Calculated properties

[MACE-MPA-0 (machine-learned potential)] orthorhombic NiSbO2 [C2221, #20], ε_[100] = +1%, uniaxial (remark: doubtful: it relaxed to a cell whose proportions differ from the given one's by over 8%): wavenumber of the lowest-lying optical phonon at the Brillouin zone centre (negative if imaginary) = -108.4 1/cm
[r²SCAN+D4] tetragonal CsRb4AgO2Te [P4/mmm, #123]: largest normal-mode wavenumber at the simulation cell's Brillouin-zone center = 526.9 1/cm, excess enthalpy over a mechanical mixture of P4/mmm Cs5AgO2Te and P4/mmm Rb5AgO2Te = 2.378 meV atom⁻¹
[DFT (LDA)] tetragonal VTa2B2 [P4/mbm, #127], cell parameters taken from VMo2B2: near-Fermi-level density of states (DOS, window half-width ≈ 0.2 eV) = 0.296 states/eV per atom
[DFT (r2SCAN)] tetragonal Hf2Zr2C [P4/mmm, #123] (remark: doubtful): near-Fermi-level density of states (DOS, window half-width ≈ 0.2 eV) = 1.150 states/eV per atom
[DFT (PBEsol)] LiZn2GaO4 [I-42m]: C13 = 106.8 GPa, C33 = 152.1 GPa, C44 = 70.33 GPa, ν_H = 0.341, v_L (polycrystal) = 5.875 km/s, transverse sound velocity v_t of the polycrystalline aggregate = 2.889 km/s
[r²SCAN+D4] LiSi [P3m1]: near-Fermi-level density of states (DOS, window half-width ≈ 0.2 eV) = 0.048 states/eV per atom
[hybrid DFT (HSE06)] hexagonal Ti3In3Al2 [P-62m, #189]: near-Fermi-level density of states (DOS, window half-width ≈ 0.2 eV) = 0.625 states/eV per atom, Voigt–Reuss–Hill shear modulus = 67.41 GPa, Hill-averaged Young's modulus = 165.9 GPa, C11 = 166.5 GPa, C12 = 59.09 GPa, C13 = 73.28 GPa
[rVV10] triclinic AuO2F6 [P-1, #2], at 1 GPa: magnetic moment = 0.11 μ_B/atom